Calculated properties

r2SCAN run on monoclinic BaTiV2O8 [C2/m, no. 12], P incorporated on the O sublattice (site 1 of 3), substituted fraction x = 1/32 (remark: doubtful: a label or description may not fit the structure that was computed) finished: mean dopant-site bond length (CN = 2) = 2.022 Å
r2SCAN run on tetragonal NiIn6 [P4/mmm, no. 123], Cd incorporated on the In sublattice (site 3 of 3), substituted fraction x = 1/24 finished: mean dopant-site bond length (CN = 2) = 2.727 Å
r2SCAN run on Ba2ZrSnO6 [Fm-3m], Se substituting for O, 1 in 24 finished: mean dopant-site bond length (CN = 2) = 2.408 Å, ΔV/V (per-atom volumes) = 4.217 %
r2SCAN run on cubic barium zirconate [Pm-3m, no. 221], Br incorporated on the O sublattice, substituted fraction x = 1/24 finished: mean dopant-site bond length (CN = 2) = 2.519 Å, ΔV/V (per-atom volumes) = 3.318 %
PBEsol run on Ba2UNiO6 [Fm-3m], Cl substituting for O, 1 in 18 finished: mean dopant-site bond length (CN = 2) = 2.421 Å, ΔV/V (per-atom volumes) = 4.111 %
r2SCAN run on tetragonal Ra2AuInO4 [P4/mmm, no. 123], Mg incorporated on the Au sublattice, substituted fraction x = 1/4 (remark: doubtful: the cell's symmetry or starting geometry may have kept it from a lower structure) finished: mean dopant-site bond length (CN = 2) = 1.878 Å
r2SCAN run on orthorhombic FeAg3F7 [Cmmm, no. 65], Br incorporated on the F sublattice (2-fold site), 14.3% Br-doped (remark: not the ground state; doubtful) finished: mean dopant-site bond length (CN = 2) = 2.540 Å
r2SCAN run on cubic Ba2CdPoO6 [Fm-3m, no. 225], Cl incorporated on the O sublattice, substituted fraction x = 1/24 finished: mean dopant-site bond length (CN = 2) = 2.436 Å, ΔV/V (per-atom volumes) = 4.019 %
r2SCAN run on tetragonal BaMnGa3 [P4/mmm, no. 123], Zn incorporated on the Ga sublattice, substituted fraction x = 1/18 finished: mean dopant-site bond length (CN = 2) = 2.491 Å, ΔV/V (per-atom volumes) = 0.175 %
HSE06 run on SnI2O6F2, Cl incorporated on the O sublattice (site 1 of 3) in a sheet, substituted fraction x = 1/18 (remark: doubtful: a label or description may not fit the structure that was computed) finished: mean dopant-site bond length (CN = 2) = 2.669 Å
r2SCAN run on cubic RaSrNiWO6 [F-43m, no. 216], S incorporated on the O sublattice, substituted fraction x = 1/24 (remark: not the ground state) finished: mean dopant-site bond length (CN = 2) = 2.270 Å, ΔV/V (per-atom volumes) = 3.479 %
HSE06 run on Rb2Se2O7 [C2/c], Cl substituting for O (site 1 of 4), 1 in 28 (remark: doubtful: a label or description may not fit the structure that was computed) finished: mean dopant-site bond length (CN = 2) = 2.598 Å